Computed values

tetragonal NiCoTi4 (P4/mcc) was studied in DFT-r2SCAN, where its formation enthalpy equals -0.21 eV atom⁻¹. tetragonal Pd8Sc2Te (P4/mmm) was studied in DFT-r2SCAN, where its formation enthalpy equals -0.74 eV atom⁻¹. YMgO(BO3) (Pnma) was studied in DFT-r2SCAN, where its formation enthalpy equals -3.20 eV atom⁻¹. Within DFT-r2SCAN, orthorhombic MgY2 (Cmcm) is found to have a formation enthalpy of -0.07 eV atom⁻¹. rhombohedral In2BiLiO6 (R3) was studied in DFT-r2SCAN, where its formation enthalpy equals -1.56 eV atom⁻¹. Ca4CmO(BO3)3 (Cm) was studied in DFT-r2SCAN, where its formation enthalpy equals -3.19 eV atom⁻¹. Within DFT-r2SCAN, monoclinic Ga2Au4Mg3 (C2/m) is found to have a formation enthalpy of -0.45 eV atom⁻¹. monoclinic NiMgP2O7 (P21/c) was studied in r²SCAN+U, where its formation enthalpy equals -2.48 eV atom⁻¹.